Simulation summary

| Crystal | Symmetry | Case | observed | Theory | Remark | Result |
|---|---|---|---|---|---|---|
| VNbCN | P3m1, trigonal | (11$\bar{2}$0) surface plane, film thickness 8.7 Å | - | AM05 | doubtful: it includes the strain energy of another functional's geometry | specific surface energy 2.88 J m⁻² |
| stannous oxide | Pmn2$_{1}$, orthorhombic | sheet, 3 monolayers | SnO (P4/nmm): electron affinity 3.8 eV (printed film about 4 nm thick, UPS) | LDA | - | electron affinity (EA) 3.52 eV |
| CdYO2Br | P21/m | - | - | PBEsol | - | volume 20.9 Å³ per atom |
| yttrium platinum antimonide | F$\bar{4}$3m, cubic | - | - | PBE | - | bulk modulus B 96 GPa |
| GeSi$_{2}$O$_{6}$ | C2, monoclinic | Al-for-Si substitution ($\mathrm{Al_{Si}}$), 12.5% Al substitution | - | AM05 | - | total magnetization of the cell 1 μB; largest single-site spin moment (m$_{max}$) 0.183 μB |
| Pb$_{4}$SnSe$_{5}$ | I4/mmm, tetragonal | (100) surface plane, film thickness 8.6 Å | - | HSE06 | - | electron affinity (EA) 3.50 eV |
| Ti$_{4}$AlSi$_{3}$ | I4/mmm, tetragonal | As-for-Si substitution ($\mathrm{As_{Si}}$) (next to 4 Si and 8 Ti), 16.7% As substitution | - | r2SCAN | - | average DOS within approximately ±0.4 eV of the Fermi level 0.568 states/eV per atom |
| Ga4Al2P5As | Pmm2 | - | - | WC | - | calculated widest band gap in the vicinity of the Fermi level 1.383 eV; calculated highest occupied to lowest unoccupied eigenvalue gap 1.383 eV |
| BiSbTe3 | C2/m | sheet, 1 layer | - | PBEsol+D3 | - | electron affinity (EA) 4.12 eV |
| arsenic selenide | - | sheet | - | HSE06@PBE | - | VBM depth below vacuum 5.59 eV |
| CuAl2-type iron digermanide | - | (101) surface plane, film thickness 7.5 Å | - | MACE-MPA-0 (machine-learned potential) | not the ground state | specific surface energy 1.02 J m⁻² |
| InGa$_{2}$Bi$_{3}$ | I$\bar{4}$m2, tetragonal | - | - | PBE | - | bulk modulus B 34 GPa |
| Al2CS | R3m | (11-20) surface, 6.9 Å film | - | SevenNet-0 (machine-learned potential) | - | specific surface energy 0.92 J m⁻² |
| Ru$_{3}$IrO$_{8}$ | C2/m, monoclinic | - | - | r2SCAN | - | average DOS within approximately ±0.4 eV of the Fermi level 0.477 states/eV per atom |
| TaWMoS$_{6}$ | Cm, monoclinic | sheet, 1L | - | LDA | - | average DOS within approximately ±0.2 eV of the Fermi level 0.312 states/eV per atom |
| Ni3S4 | Fd-3m | - | - | optB86b-vdW | - | average DOS within approximately ±0.4 eV of the Fermi level 0.577 states/eV per atom |